trigonal GaAlNP [P3m1, no. 156] by DFT (PBEsol) -> a 3.509 angstrom, lattice constant c 11.63 angstrom, volumetric mass density 3.794 g/cm³, ⟨d_NN⟩ 2.068 angstrom
cadmium(II) fluoride (CdF2), nanosheet, +1.6% uniaxial strain along a shortest lattice vector by DFT (r2SCAN) -> elastic strain energy 0.881 meV per atom, uniaxial stress (tension positive) 0.659 N/m
rhombohedral TiTa2NbC4 [R3m, no. 160], -2% biaxial strain in the (0001) plane by PET-MAD-S 1.6 (machine-learned potential) -> elastic strain energy 11.61 meV per atom, mean in-plane stress σ_∥ (positive = tensile) -8.809 GPa
orthorhombic titanium monosilicide (TiSi) [Cmmm, no. 65] by SCAN -> average volume per atom 14.6 Å^3/atom
ZnSiAsSb [R3m] by DFT (PBE) -> average volume per atom 25.6 Å^3/atom
trigonal CdZn5SeTe5 [P3m1, no. 156] by DFT (PBE) -> conduction-band effective mass 0.11 m₀
HgZn3S4 [P3m1] by DFT (PBE) -> lowest optical phonon frequency at Γ (imaginary shown as negative) 32.56 cm⁻¹
trigonal Sn2PtS6 [P-3m1, no. 164] by PET-OMat-S+D3(BJ) (machine-learned potential) -> average volume per atom 20.7 Å^3/atom